First-principles data

1. calcium scandium hafnium nitride (CaScHf$_2$N$_4$) in #74, (110) facet, 11.4 Å thick film: PBEsol work function 2.22 eV